DFT results

When the (110) surface of Nb3Ir4Zn in P4/mmm (4.0 Å film) is calculated with HSE, the near-Fermi-level density of states (DOS, window half-width ≈ 0.2 eV) is 0.544 states/eV per atom.